InNbO$_{4}$ (space group P2/c, monoclinic), Ga on the Nb site, 1/4 substitution by AM05 -> cell spin magnetic moment 2 μB, largest on-site spin moment 0.548 μB
K$_{4}$NaAt$_{5}$ (space group R$\bar{3}$m, rhombohedral), neutral K vacancy (site 2 of 2), 30-atom supercell by r²SCAN -> cell spin magnetic moment 0.911 μB, largest on-site spin moment 0.096 μB
SrZnSbF (space group P4/nmm, tetragonal), neutral native Zn interstitial, 32-atom supercell by r²SCAN (remark: doubtful) -> cell spin magnetic moment 0.222 μB, largest on-site spin moment 0.057 μB
GaAlS2Se (space group Cm), neutral Al vacancy, 30-atom cell by HSE06 (remark: doubtful) -> cell spin magnetic moment 1 μB
YSeO$_{3}$F (space group P2$_{1}$/c, monoclinic), P on the O site (3-fold site), 1/12 substitution by AM05 -> cell spin magnetic moment 1 μB, largest on-site spin moment 0.349 μB
LiPbBr$_{3}$ (space group P2$_{1}$/m, monoclinic), Ga on the Pb site, 1/6 substitution by PBEsol (remark: doubtful: it relaxed to a cell whose proportions differ from the given one's by over 8%) -> cell spin magnetic moment 1 μB, largest on-site spin moment 0.353 μB
GeO$_{2}$ (space group Ama2, orthorhombic), In on the Ge site, 1/12 substitution by PBEsol -> cell spin magnetic moment 1 μB, largest on-site spin moment 0.239 μB
LiTl4F5 (space group I4/m), O substituting for F (2-fold site), 1 in 15 by AM05 (remark: doubtful: the moment doesn't fit the electron count, so bands are partly filled on this k-mesh) -> cell spin magnetic moment 0.704 μB, largest on-site spin moment 0.220 μB
K$_{2}$TiWN$_{4}$ (space group I$\bar{4}$, tetragonal), neutral Ti antisite on the W site, 40-atom supercell by r²SCAN -> cell spin magnetic moment 2 μB, largest on-site spin moment 0.275 μB
K4Na2AsBi (space group P-6m2), Se substituting for As, 1 in 4 by r²SCAN (remark: doubtful) -> cell spin magnetic moment 0.498 μB, largest on-site spin moment 0.015 μB
Ga$_{6}$AlN$_{7}$ (space group I$\bar{4}$m2, tetragonal), C on the N site (site 2 of 4), x_C = 14.3% by PBEsol (remark: doubtful) -> cell spin magnetic moment 0.429 μB, largest on-site spin moment 0.253 μB
wurtzstannite Cu2GeS4Zn, Bi_S defect (site 1 of 3), 1 in 16 by PBEsol (remark: doubtful: the moment doesn't fit the electron count, so bands are partly filled on this k-mesh) -> cell spin magnetic moment 0.852 μB, largest on-site spin moment 0.154 μB
MgZn$_{4}$S$_{4}$Te (space group R3m, rhombohedral), Sb on the S site (site 3 of 4), 1/16 substitution by GAM (remark: doubtful) -> cell spin magnetic moment 0.108 μB, largest on-site spin moment 0.025 μB
Ca$_{3}$SbBr$_{3}$ (space group Pm$\bar{3}$m, cubic), Sn on the Sb site, 1/4 substitution by TASK -> cell spin magnetic moment 1 μB, largest on-site spin moment 0.340 μB
Sr$_{2}$CuGaO$_{3}$S (space group P4/nmm, tetragonal), Sn on the Ga site, x_Sn = 25% by r2SCAN+rVV10 (remark: doubtful) -> cell spin magnetic moment 0.250 μB, largest on-site spin moment 0.034 μB
MgSnSi$_{2}$O$_{6}$, neutral Mg antisite on the Si site in a sheet, 30-atom supercell by revTPSS -> cell spin magnetic moment 2 μB, largest on-site spin moment 0.224 μB
2H beta-CuCNS, Co on the Cu site, 1/8 substitution by r2SCAN+rVV10 -> cell spin magnetic moment 2 μB, largest on-site spin moment 1.684 μB
AgCuAsO$_{4}$ (space group I$\bar{4}$, tetragonal), Cd on the Ag site, 1/4 substitution by r2SCAN+rVV10 -> cell spin magnetic moment 3 μB, largest on-site spin moment 0.538 μB
ZnSe, Mn on the Zn site, 1/16 substitution by OFR2 -> cell spin magnetic moment 5 μB, largest on-site spin moment 4.290 μB
MgAl2Se4 (space group I-4), neutral Al vacancy (site 1 of 2), 35-atom cell by PBEsol+D3(BJ) -> cell spin magnetic moment 0.999 μB, largest on-site spin moment 0.244 μB
MnZnFe$_{4}$O$_{8}$ (space group F$\bar{4}$3m, cubic), Pt on the Fe site, 1/8 substitution by HSE06 -> cell spin magnetic moment 44 μB, largest on-site spin moment 4.292 μB
SbN2F5 (space group Immm), C substituting for N, 1 in 8 by HLE16 -> cell spin magnetic moment 0.994 μB, largest on-site spin moment 0.883 μB
Ni$_{3}$Se$_{4}$O$_{10}$Cl$_{2}$ (space group C2/m, monoclinic), Ga on the Se site, 1/8 substitution by r2SCAN+rVV10 (remark: not the ground state) -> cell spin magnetic moment 11 μB, largest on-site spin moment 1.664 μB
chalcopyrite MgSiP$_{2}$, Na on the Mg site, 1/16 substitution by BEEF-vdW (remark: doubtful: the moment doesn't fit the electron count, so bands are partly filled on this k-mesh) -> cell spin magnetic moment 0.744 μB, largest on-site spin moment 0.059 μB